compound & space group & functional & remark & result \\
\hline
Li2 Ni2 P2 Sr1 & R-3m & r²SCAN & the magnetic order is undecided & largest atomic moment 0.17 μB; magnetisation 0.04 T; size of the spin polarisation at Fermi level 41 %; lead of parallel spins over the best other order 2 meV per magnetic atom \\
half-Heusler LiCdP & - & HSE & - & electronic permittivity 8.80; lowest optical vibration at Γ 210 cm⁻¹; highest vibration at Γ, with the longitudinal shift 353 cm⁻¹ \\